Simulation summary

SrPt3P (space group C2/m, monoclinic), neutral Pt self-interstitial (Pt_i), 30-atom cell, from the pure elements
functional: WC
remark: doubtful: it includes the strain energy of another functional's geometry
formation energy E_f: 0.84 eV

Pt5Ni4Cu (110) surface (space group P4/mmm, tetragonal), 5.7 Å film
functional: r2SCAN
density of electronic states g(E) within roughly 0.2 eV on either side of the Fermi level: 0.962 states/eV per atom
spin polarisation in the vicinity of the Fermi level: -58.19 %
largest local spin magnetic moment μ_spin: 1.153 μ_B